First-principles data

When an O atom (bonded to 3 In; 3.43 Å from the defect) at an O vacancy holding one H (charge +1; as H on metal; the missing O was bonded to 3 In; nearest metals In at 1.9 Å, In at 2.2 Å, In at 2.8 Å, In at 3.3 Å and In at 3.6 Å) in amorphous In-Ga-Zn oxide (In:Ga:Zn = 10:1:1) is calculated with r²SCAN (remark: such values missed their lab check; a learned potential made the glass), the C_Q(¹⁷O) is 4.10 MHz and the EFG asymmetry parameter η is 0.46.